DFT results

Crystal, Space group, Case, Functional, Remark, Result
Y2Cr3Al, R-3m, -, r2SCAN, "doubtful: a missing or small moment may come from starting with too little spin, or none", electronic DOS in a window of about ±0.4 eV centered on the Fermi energy 1.285 states/eV per atom
Ba4Sr6PdRh, Pmmm, -, PBEsol, -, formation energy per atom -0.14 eV per atom
Ca2IrGaO6, C2/m, +1.5% biaxial strain in the (010) plane, GAM, -, net magnetization 0.20 Bohr magnetons per atom
HfZr7C4N, R3m, -, MS-PBEl, -, formation energy per atom -0.94 eV per atom
AuBiO2, P2_1/m, -, PBEsol+U+D3, -, m_e* 0.26 m0
Mg2Y3, P4/mmm, 6 GPa, MEAM (force field), -, average volume per atom 25.0 A^3/atom
TaNbO5, Pm, "+2.4% biaxial strain in the (001) plane, other dimensions held", HSE06, -, calculated direct band gap 3.315 eV
Sr2AlNbO6, P4/mmm, +1% uniaxial strain along [001], r2SCAN, -, energy difference ΔE with respect to the unstrained lattice 0.754 meV atom⁻¹; σ_uniaxial (tensile > 0) 2.341 GPa